aluminum nitride, Ca–H complex (Ca_Al–Hᵢ), charge +1, spin 1/2, about C1 symmetry, nucleus: N with 4 Al at 1.86 to 1.90 Å, 2.8 Å from the atom with the most spin / r2SCAN on HSE06 geometries / CQ(¹⁴N) -0.12 MHz / spin-up minus spin-down electron count in the atom's Voronoi cell 0.065 electrons